{"formula": "WRe2B", "sg": "Cmcm", "xc": "GGA-PBE", "volume [Å³ per atom]": 12.8}
{"formula": "BaSiF6", "sg": "R-3m", "xc": "DD-RSH-CAM with spin-orbit coupling", "computed excess of the least direct gap over the band gap by DD-RSH-CAM [eV]": 0.00}
{"formula": "KHgClF2", "sg": "Pm", "xc": "r²SCAN", "volume [Å³ per atom]": 21.3}
{"formula": "EuMoN2", "sg": "R-3m", "xc": "GGA-PBE", "density [g/cm³]": 9.30, "energy above competing phases [meV/atom]": 101, "cohesive energy [eV/atom]": 5.42, "states at Fermi level [per eV per atom]": 0.58}